{"compound": "cubic NiSc", "space_group": "#221", "system": "(111) face, non-spin-polarized", "method": "DFT (r2SCAN)", "E_vac − EF [eV]": 3.31}
{"compound": "LaCuSi", "space_group": "P63/mmc", "system": "(11-24) surface", "method": "DFT (r2SCAN)", "E_vac − EF [eV]": 3.23}
{"compound": "trigonal C₇Ta₈Zr₃", "space_group": "#164", "system": "(10-16) face", "method": "DFT (r2SCAN)", "E_vac − EF [eV]": 4.14}
{"compound": "Co2TiGe", "space_group": "Fm-3m", "system": "(211) surface", "method": "DFT (r2SCAN)", "E_vac − EF [eV]": 3.90}
{"compound": "trigonal BInPd₈", "space_group": "#162", "system": "(2-1-11) face", "method": "DFT (r2SCAN)", "E_vac − EF [eV]": 4.92}
{"compound": "tetragonal AcGe₃", "space_group": "#139", "system": "(101) face", "method": "DFT (r2SCAN)", "E_vac − EF [eV]": 4.10}
{"compound": "orthorhombic OsSc₂", "space_group": "#62", "system": "(112) face", "method": "DFT (r2SCAN)", "E_vac − EF [eV]": 3.55}
{"compound": "rhombohedral S₆Sc₂Ta", "space_group": "#148", "system": "(0001) face", "method": "r²SCAN+D4", "E_vac − EF [eV]": 6.86}
{"compound": "trigonal BMg₂", "space_group": "#164", "system": "(0001) face", "method": "DFT (r2SCAN)", "E_vac − EF [eV]": 4.00}
{"compound": "orthorhombic PtRu₃Ti₄", "space_group": "#47", "system": "(112) face", "method": "DFT (r2SCAN)", "E_vac − EF [eV]": 4.48}
{"compound": "BiSb2Te3", "space_group": "P-3m1", "system": "(0001) surface", "method": "r²SCAN+rVV10", "E_vac − EF [eV]": 4.55}
{"compound": "monoclinic NbOsTi₄", "space_group": "#12", "system": "(11-2) face", "method": "DFT (r2SCAN)", "E_vac − EF [eV]": 4.42}
{"compound": "Sc2Ti3B2C4", "space_group": "P63/mmc", "system": "(10-10) surface", "method": "DFT (r2SCAN)", "E_vac − EF [eV]": 3.67}
{"compound": "Mo5Al13", "space_group": "C2/m", "system": "(115) surface", "method": "DFT (r2SCAN)", "E_vac − EF [eV]": 4.40}
{"compound": "ZrPt5Al", "space_group": "C2/m", "system": "(711) surface", "method": "DFT (PBEsol)", "E_vac − EF [eV]": 5.08}
{"compound": "trigonal NiPd₂", "space_group": "#164", "system": "(01-11) face", "method": "DFT (r2SCAN)", "E_vac − EF [eV]": 4.94}
{"compound": "orthorhombic Ga₃PtRu₂", "space_group": "#65", "system": "(110) face", "method": "DFT (r2SCAN)", "E_vac − EF [eV]": 4.50}
{"compound": "AcNiRu", "space_group": "Imma", "system": "(213) surface", "method": "DFT (r2SCAN)", "E_vac − EF [eV]": 2.95}
{"compound": "tetragonal Hf₄N₅", "space_group": "#87", "system": "(310) face", "method": "DFT (r2SCAN)", "E_vac − EF [eV]": 2.62}
{"compound": "Y6Pt7Ag", "space_group": "R-3", "system": "(11-20) surface", "method": "DFT (r2SCAN)", "E_vac − EF [eV]": 3.52}
{"compound": "orthorhombic PdPr₂Sn₆", "space_group": "#65", "system": "(111) face", "method": "DFT (r2SCAN)", "E_vac − EF [eV]": 3.77}
{"compound": "monoclinic B₄Ti", "space_group": "#12", "system": "(001) face", "method": "DFT (r2SCAN)", "E_vac − EF [eV]": 6.00}
{"compound": "trigonal Co₃GaMn₂", "space_group": "#164", "system": "(11-20) face", "method": "DFT (r2SCAN)", "E_vac − EF [eV]": 4.51}
{"compound": "cubic FeMoTi₂", "space_group": "#225", "system": "(110) face", "method": "DFT (r2SCAN)", "E_vac − EF [eV]": 4.53}
{"compound": "rhombohedral Ga₂O₂Sc", "space_group": "#166", "system": "(0001) face", "method": "DFT (r2SCAN)", "E_vac − EF [eV]": 3.90}
{"compound": "L21 AgAuZn₂", "system": "(331) face", "method": "DFT (r2SCAN)", "E_vac − EF [eV]": 4.46}
{"compound": "tetragonal BiTa₂Ti", "space_group": "#129", "system": "(001) face", "method": "DFT (r2SCAN)", "E_vac − EF [eV]": 4.14}
{"compound": "rhombohedral N₅Ta₄Ti", "space_group": "#166", "system": "(10-11) face", "method": "DFT (r2SCAN)", "E_vac − EF [eV]": 3.80}
{"compound": "W3Ga2Si4", "space_group": "I4/mmm", "system": "(001) surface", "method": "r²SCAN+rVV10", "E_vac − EF [eV]": 3.73}
{"compound": "BaPtAu4", "space_group": "P-6m2", "system": "(11-20) surface", "method": "DFT (r2SCAN)", "E_vac − EF [eV]": 4.11}
{"compound": "hexagonal OPb₃Zr₅", "space_group": "#193", "system": "(11-22) face", "method": "DFT (r2SCAN)", "E_vac − EF [eV]": 3.74}
{"compound": "ErScNi", "space_group": "P-62m", "system": "(10-10) surface, no spin", "method": "DFT (r2SCAN)", "E_vac − EF [eV]": 2.72}